Calculated properties

Crystal	Case	Theory	Remark	ΔE_rxn (species adsorbed separately) [eV]
reaction SiH4* + F* → SiH3* + HF* on Mo(110) precovered with 7.1 F per nm²	1.12 nm² of surface per periodic cell	rev-vdW-DF2	not checked against measurements; the layer rearranges into a higher form than its reference, and a lower one may exist; an adsorbed state may be short-lived; it may split as it lands	0.88
dissociation of adsorbed Ru(C2H5)Cl3 into adsorbed Ru(C2H4)Cl3 and H on Ru(0001)	-	optB88-vdW//rev-vdW-DF2	this method puts whole depositions too far uphill	-0.37